DFT results

Ni3Fe3Sb2As in P-6, no. 174 was studied in optB88-vdW (remark: not the ground state), where its net magnetization equals 0.77 Bohr magnetons per atom.
calcium chromium manganese phosphide (CaCrMnP2) in I-4m2, no. 119 (+3% biaxial strain parallel to (100)) was studied in vdW-DF2, where its net magnetization equals 0.63 Bohr magnetons per atom.
α-oxygen in C2/m, no. 12 (external pressure of 4.5 GPa) was studied in r²SCAN+D3(BJ), where its net magnetization equals 1.00 Bohr magnetons per atom.
intermetallic FeCo3Ga4 in P4/mmm, no. 123 was studied in HISS (remark: doubtful), where its net magnetization equals 0.94 Bohr magnetons per atom.
Heusler Co2FeGe in Fm-3m, no. 225 (under uniaxial strain of +1.6% in the [111] direction, other dimensions fixed) was studied in LDA, where its net magnetization equals 1.32 Bohr magnetons per atom. Experiment gives unstrained Co2FeGe (Fm-3m) a saturation moment per atom of 1.39 μB (at 4.2 or 5 K).
iron dicarbide (FeC2) in Pmmn, no. 59 was studied in LDA, where its net magnetization equals 0.12 Bohr magnetons per atom.
CuAcTeO6 in P312, no. 149 (+1.2% shear, axes [11-20] and [0001]) was studied in PBEsol, where its net magnetization equals 0.22 Bohr magnetons per atom.
Within PBEsol, scandium manganese germanide (ScMnGe) in P-62m, no. 189 is found to have a net magnetization of 0.68 Bohr magnetons per atom.
Within LDA, strontium cobalt oxide (Sr2CoO3) in Immm, no. 71 (keeping the Ca2CoO3 lattice) is found to have a net magnetization of 0.18 Bohr magnetons per atom.
Within r2SCAN, MgCoGa in I4mm is found to have a net magnetization of 0.23 Bohr magnetons per atom.
Within LDA, Fe2CuAl3 in P4/mmm (-0.75% uniaxial strain along [110]) is found to have a net magnetization of 0.03 Bohr magnetons per atom.
Within r²SCAN+rVV10, Fe9AlZn2 in P-3m1 is found to have a net magnetization of 1.89 Bohr magnetons per atom.